Computed values

According to r²SCAN+rVV10, CuLaSrTe2Se (Cmcm) has a √⟨u_a²⟩ of Se at 298 K of 0.099 Å, a b-axis RMS displacement of Se at 298 K of 0.100 Å and an rms vibrational amplitude of selenium in the c direction at 298 K of 0.089 Å. According to r²SCAN+rVV10, HoNa3Cl6 (P2_1/c) has a √⟨u_a²⟩ of Na at 298 K of 0.182 Å, a b-axis RMS displacement of Na at 298 K of 0.154 Å, an rms vibrational amplitude of sodium in the c direction at 298 K of 0.217 Å, a √⟨u_a²⟩ of Ho at 298 K of 0.128 Å, a b-axis RMS displacement of Ho at 298 K of 0.117 Å and an rms vibrational amplitude of holmium in the c direction at 298 K of 0.128 Å. At the r²SCAN+U level, huebnerite manganese(II) tungstate shows a √⟨u_a²⟩ of Mn at 298 K of 0.078 Å, a b-axis RMS displacement of Mn at 298 K of 0.088 Å, an rms vibrational amplitude of manganese in the c direction at 298 K of 0.081 Å, a √⟨u_a²⟩ of W at 298 K of 0.069 Å, a b-axis RMS displacement of W at 298 K of 0.065 Å and an rms vibrational amplitude of tungsten in the c direction at 298 K of 0.062 Å. At the r²SCAN+rVV10 level, NbSeI (R3m) shows an rms vibrational amplitude of niobium in the c direction at 298 K of 0.084 Å, a Nb RMS displacement ⊥ c at 298 K of 0.081 Å, an rms vibrational amplitude of selenium in the c direction at 298 K of 0.092 Å, a Se RMS displacement ⊥ c at 298 K of 0.092 Å, an rms vibrational amplitude of iodine in the c direction at 298 K of 0.090 Å and an I RMS displacement ⊥ c at 298 K of 0.093 Å. At the r2SCAN level, DyK3Si2O7 (P6_3/mcm) shows an rms vibrational amplitude of oxygen in the c direction at 298 K of 0.108 Å and an O RMS displacement ⊥ c at 298 K of 0.109 Å. According to r2SCAN, dysprosium aluminate (Pnma) has a √⟨u_a²⟩ of Dy at 298 K of 0.060 Å, a b-axis RMS displacement of Dy at 298 K of 0.059 Å, an rms vibrational amplitude of dysprosium in the c direction at 298 K of 0.060 Å, a √⟨u_a²⟩ of Al at 298 K of 0.057 Å, a b-axis RMS displacement of Al at 298 K of 0.054 Å and an rms vibrational amplitude of aluminum in the c direction at 298 K of 0.056 Å. At the r2SCAN level, Cd2OTe (I-42d) shows an rms vibrational amplitude of cadmium in the c direction at 298 K of 0.130 Å, a Cd RMS displacement ⊥ c at 298 K of 0.133 Å, an rms vibrational amplitude of oxygen in the c direction at 298 K of 0.105 Å, an O RMS displacement ⊥ c at 298 K of 0.108 Å, an rms vibrational amplitude of tellurium in the c direction at 298 K of 0.132 Å and a Te RMS displacement ⊥ c at 298 K of 0.118 Å. According to r2SCAN, ZnCa2PN (P2_1/m) has a √⟨u_a²⟩ of P at 298 K of 0.090 Å, a b-axis RMS displacement of P at 298 K of 0.076 Å, an rms vibrational amplitude of phosphorus in the c direction at 298 K of 0.106 Å, a √⟨u_a²⟩ of N at 298 K of 0.079 Å, a b-axis RMS displacement of N at 298 K of 0.087 Å and an rms vibrational amplitude of nitrogen in the c direction at 298 K of 0.095 Å. According to r2SCAN, DyBi2O4Br (P4/mmm) has an rms vibrational amplitude of dysprosium in the c direction at 298 K of 0.088 Å, a Dy RMS displacement ⊥ c at 298 K of 0.069 Å, an rms vibrational amplitude of bismuth in the c direction at 298 K of 0.077 Å, a Bi RMS displacement ⊥ c at 298 K of 0.074 Å, an rms vibrational amplitude of oxygen in the c direction at 298 K of 0.094 Å and an O RMS displacement ⊥ c at 298 K of 0.079 Å. According to r²SCAN+rVV10, Sn2HgMgAs4 (I-4) has an rms vibrational amplitude of magnesium in the c direction at 298 K of 0.131 Å, a Mg RMS displacement ⊥ c at 298 K of 0.127 Å, an rms vibrational amplitude of mercury in the c direction at 298 K of 0.164 Å, a Hg RMS displacement ⊥ c at 298 K of 0.156 Å, an rms vibrational amplitude of tin in the c direction at 298 K of 0.105 Å and a Sn RMS displacement ⊥ c at 298 K of 0.110 Å. At the r2SCAN level, Co3Rb2S4 (Ibam) shows a √⟨u_a²⟩ of S at 298 K of 0.111 Å, a b-axis RMS displacement of S at 298 K of 0.110 Å and an rms vibrational amplitude of sulfur in the c direction at 298 K of 0.115 Å. According to r2SCAN, In2Co3S2 (R-3m) has an rms vibrational amplitude of cobalt in the c direction at 298 K of 0.086 Å, a Co RMS displacement ⊥ c at 298 K of 0.071 Å, an rms vibrational amplitude of indium in the c direction at 298 K of 0.127 Å, an In RMS displacement ⊥ c at 298 K of 0.092 Å, an rms vibrational amplitude of sulfur in the c direction at 298 K of 0.071 Å and a S RMS displacement ⊥ c at 298 K of 0.081 Å.